[RPBE on r²SCAN+rVV10 geometries] short-circuited CoSi₂/o-Hf₀.₅Zr₀.₅O₂/CoSi₂ heterostructure (polar Pca2_1 phase, Si-terminated electrodes, all layers (001)-oriented), 8 cation planes thick, ordered alloy, fluorite-type CoSi2 strained to fit the film, abrupt single-domain model, polarization counted from cubic fluorite, with 1/2 O removed and 1/2 N added for each outermost cation at its top interface, polarized toward the top interface (remark: not checked against measurements; the electrode is strained by up to 5.1%): out-of-plane electric field in the film (negative when opposite to the polarization) = 2.4 MV/cm
[PBEsol on r²SCAN+rVV10 geometries] a shorted capacitor of wurtzite Zn0.67Mg0.33O (0001) between N-ended VN(111) electrodes, 8 cation planes thick, ordered alloy with zigzag chains of the rarer cation, rock-salt VN strained to fit the film, abrupt single-domain model (remark: not checked against measurements; an electrode reconstructed; a band edge may be pinned at the Fermi level): out-of-plane electric field in the film (negative when opposite to the polarization) = 2.2 MV/cm
[r²SCAN+rVV10] zero-bias MIM junction of FE Hf₀.₅Zr₀.₅O₂(001) (Pca2_1) with W(110) on both sides, 8 cation planes thick, ordered alloy, bcc W strained to fit the film, abrupt single-domain model, polarization counted from cubic fluorite, with Ti in place of all the outermost cations at its top interface, polarized away from the top interface (remark: not checked against measurements): out-of-plane electric field in the film (negative when opposite to the polarization) = 1.5 MV/cm
[r²SCAN+rVV10] zero-bias MIM junction of FE Hf₀.₅Zr₀.₅O₂(001) (Pca2_1) with Ag(110) on both sides, 8-cation-plane slab with ordered cations, fcc Ag epitaxially strained to the slab, atomically abrupt contacts, no domain walls, zero of polarization at cubic fluorite (remark: not checked against measurements; the electrode is strained by up to 6.8%; an electrode reconstructed): out-of-plane electric field in the film (negative when opposite to the polarization) = -2.7 MV/cm
[PBEsol on r²SCAN+rVV10 geometries] metal-ferroelectric-metal stack of (001)-oriented P4mm BaTiO₃ and Al(001) electrodes at zero bias, 16 cation planes thick, ending in TiO2 below and BaO above, fcc Al strained to fit the film, started as one domain, polarized away from the top interface (remark: not checked against measurements; an electrode reconstructed; carriers spilled into the film in r2SCAN+rVV10, so barriers and fields reflect a pinned band edge, not the interface): out-of-plane electric field in the film (negative when opposite to the polarization) = 1.0 MV/cm
[PBEsol on r²SCAN+rVV10 geometries] monoclinic P21/c HfO₂ (001) film sandwiched between short-circuited Pt(110) electrodes, 8-cation-plane film at the polar phase's lattice, twofold axis a ∥ the polar phase's long axis, fcc Pt strained to fit the film, abrupt single-domain (remark: not checked against measurements; the electrode is strained by up to 6.2%; an electrode reconstructed): magnitude of the film's internal electric field along the surface normal = 0.0 MV/cm
[LDA on r²SCAN+rVV10 geometries] shorted MIM capacitor with a wurtzite Al₀.₆₇Sc₀.₃₃N(0001) dielectric and Nb(111) electrodes, monodomain layer 8 cation planes thick, lower-fraction cation ordered into zigzag chains, abrupt junctions, bcc Nb strained to be commensurate with the layer (remark: not checked against measurements; the electrode is strained by up to 5.3%): out-of-plane electric field in the film (negative when opposite to the polarization) = -1.3 MV/cm
[RPBE on r²SCAN+rVV10 geometries] zero-bias MIM junction of FE ZrO₂(111) (Pca2_1) with Re(0001) on both sides, abrupt-interface single-domain slab with 6 cation planes, film lattice imposed in plane on hcp Re, zero of polarization at cubic fluorite (remark: not checked against measurements): out-of-plane electric field in the film (negative when opposite to the polarization) = -1.3 MV/cm
[TASK on r²SCAN+rVV10 geometries] zero-bias MIM junction of FE HfO₂(001) (Pca2_1) with Mo(110) on both sides, thickness 8 cation planes, bcc Mo matched in-plane to the film, ideal abrupt single-domain model, P measured from the cubic fluorite reference, per outermost cation at the top interface 1/2 O taken out and 1/2 N put in, P directed at the top interface (remark: not checked against measurements): out-of-plane electric field in the film (negative when opposite to the polarization) = -2.0 MV/cm
[RPBE on r²SCAN+rVV10 geometries] orthorhombic (Pca2_1) Hf₀.₅Zr₀.₅O₂(001) ferroelectric capacitor with Ti-terminated TiN(111) electrodes at zero bias, 8 cation planes thick, ordered alloy, rock-salt TiN strained to fit the film, single domain, polarization counted from cubic fluorite, with Ga in place of all the outermost cations and 1/2 O removed for each outermost cation at its top interface, polarized toward the top interface (remark: not checked against measurements; an interface reacted): out-of-plane electric field in the film (negative when opposite to the polarization) = 3.3 MV/cm
[LDA on r²SCAN+rVV10 geometries] zero-bias MIM junction of FE ZrO₂(001) (Pca2_1) with W(110) on both sides, 8 cation planes thick, bcc W strained to fit the film, abrupt single-domain model, polarization counted from cubic fluorite, with 1 O added for each outermost cation at its top interface, polarized away from the top interface (remark: not checked against measurements): out-of-plane electric field in the film (negative when opposite to the polarization) = 0.1 MV/cm
[r²SCAN+rVV10] orthorhombic (Pca2_1) Hf₀.₅Zr₀.₅O₂(001) ferroelectric capacitor with W-terminated WN(0001) electrodes at zero bias, tFE = 8 cation layers, ordered alloy, WN (NiAs type) strained to match the FE, single domain, abrupt electrode/FE interfaces, P = 0 for cubic fluorite (remark: not checked against measurements; the electrode is strained by up to 7.2%; sensitive to spin): out-of-plane electric field in the film (negative when opposite to the polarization) = 0.9 MV/cm
[TASK on r²SCAN+rVV10 geometries] metal-ferroelectric-metal stack of (001)-oriented P4mm KNbO₃ and Pt(001) electrodes at zero bias, 16 cation planes, NbO₂/KO terminated (bottom/top), fcc Pt electrodes strained to the film, abrupt monodomain model, P pointing toward the top interface (remark: not checked against measurements; a band edge is near the Fermi level in r2SCAN+rVV10, so carriers may spill into the film): out-of-plane electric field in the film (negative when opposite to the polarization) = 0.0 MV/cm
[r²SCAN+rVV10] metal–ferroelectric–metal stack (P4mm PbZr₀.₅Ti₀.₅O₃ (001) film, RuO₂ (101) electrodes with O termination, short-circuited), 11 cation planes thick, ending in (Zr,Ti)O2, ordered alloy, rutile RuO2 strained to fit the film, abrupt single-domain model (remark: not checked against measurements; the electrode is strained by up to 5.5%; an electrode reconstructed; sensitive to spin): out-of-plane electric field in the film (negative when opposite to the polarization) = -5.6 MV/cm
[PBEsol on r²SCAN+rVV10 geometries] shorted MIM capacitor with a wurtzite Al₀.₆₇Sc₀.₃₃N(0001) dielectric and W(110) electrodes, 8 cation planes thick, ordered alloy with zigzag chains of the rarer cation, bcc W strained to fit the film, abrupt single-domain model, with 2/3 N added for each outermost cation at its top interface, polarized away from the top interface (remark: not checked against measurements; an electrode reconstructed): out-of-plane electric field in the film (negative when opposite to the polarization) = -2.5 MV/cm
[TASK on r²SCAN+rVV10 geometries] orthorhombic (Pca2_1) HfO₂(001) ferroelectric capacitor with N-terminated WN(0001) electrodes at zero bias, 8 cation monolayers, single-domain state, abrupt contacts to NiAs-type WN strained onto the film, P defined relative to centrosymmetric cubic fluorite (remark: not checked against measurements; the electrode is strained by up to 6.7%; an electrode reconstructed): out-of-plane electric field in the film (negative when opposite to the polarization) = 20.0 MV/cm
[LDA on r²SCAN+rVV10 geometries] wurtzite ZnO(0001) sandwiched between short-circuited Mo-terminated MoN(0001) electrodes, 8 cation planes thick, NiAs-type MoN strained to fit the film, single domain (remark: not checked against measurements; an interface reacted; a band edge is near the Fermi level in r2SCAN+rVV10, so carriers may spill into the film): out-of-plane electric field in the film (negative when opposite to the polarization) = -1.3 MV/cm
[RPBE on r²SCAN+rVV10 geometries] short-circuited capacitor of (100)-oriented tetragonal Hf₀.₅Zr₀.₅O₂ (space group P42/nmc) with (110)-oriented iridium electrodes, 8 cation planes thick, ordered alloy, clamped to the polar phase's lattice, pseudocubic indices, fourfold axis in the plane along the polar phase's long axis, fcc Ir strained to fit the film, abrupt single-domain model (remark: not checked against measurements): magnitude of the film's internal electric field along the surface normal = 0.0 MV/cm
[r²SCAN+rVV10] a shorted capacitor of polar (Pca21) Hf0.5Zr0.5O2 (001) between Mo(110) electrodes, 8 cation planes thick, ordered alloy, bcc Mo strained to fit the film, abrupt single-domain model, polarization counted from cubic fluorite, with Nb in place of all the outermost cations and 1/2 O added for each outermost cation at its top interface, polarized toward the top interface (remark: not checked against measurements): out-of-plane electric field in the film (negative when opposite to the polarization) = 0.8 MV/cm
[r²SCAN+rVV10] orthorhombic (Pca2_1) ZrO₂(001) ferroelectric capacitor with Ti-terminated TiN(111) electrodes at zero bias, 8 cation planes thick, rock-salt TiN strained to fit the film, abrupt single-domain model, polarization counted from cubic fluorite, with 1/2 H added for each outermost cation at its top interface, polarized away from the top interface (remark: not checked against measurements; a band edge is near the Fermi level in r2SCAN+rVV10, so carriers may spill into the film): out-of-plane electric field in the film (negative when opposite to the polarization) = -2.6 MV/cm
[RPBE on r²SCAN+rVV10 geometries] polar orthorhombic Hf₀.₅Zr₀.₅O₂(111) thin film (space group Pca2_1) with rhodium (111) top and bottom electrodes shorted together, 6 cation planes thick, ordered alloy, fcc Rh strained to fit the film, abrupt single-domain model, polarization counted from cubic fluorite, with 1/2 N added for each outermost cation at its top interface, polarized away from the top interface (remark: not checked against measurements): out-of-plane electric field in the film (negative when opposite to the polarization) = -3.0 MV/cm